Computed values

Q: What does PET-MAD-S 1.6 (machine-learned potential) give for orthorhombic C2N3Nb6Si (space group Amm2, #38) (remark: doubtful: the cell and its end members may not have kept one structure)?
A: The enthalpy of mixing ΔH_mix from the Amm2 end members Nb2CN and Nb2SiN is 98.14 meV atom⁻¹.

Q: What does r²SCAN give for the rhombohedral BiNaTe2 (11-20) surface (space group R3m, #160) (10.5 Å film)?
A: The calculated VBM–CBM gap is 1.19 eV.